Calculations on a N-on-O substitution (site 1 of 2) in orthorhombic SiCO₄ [C222₁, #20] (6.25% N-doped) with DFT (PBE) yield a lattice parameter along the a axis of 6.382 angstrom, a cell parameter along the b axis of 6.373 angstrom, a unit cell dimension c of 6.286 angstrom, an average nearest-neighbor distance at the doped site of 1.419 angstrom and a change in cell volume per atom of 0.640 %.

With DFT-LDA, we obtain for tetragonal ZrHfSrBaO₆ [P4/nmm, #129] (remark: doubtful: it includes the strain energy of another functional's geometry) a formation enthalpy of -3.9 eV atom⁻¹.